Formula & System & Method & Length of the new O-Zn bond in the product [Å] & Length of the new H-O bond in the product [Å] \\
\hline
pristine wurtzite ZnO(10-10) & ligand transfer O* + Hhfac → O-H* + hfac*, which hands hfac to a top Zn atom (originally bonded to 3 O), 1.34 nm² cell & r2SCAN+rVV10 & 2.19 & 0.97 \\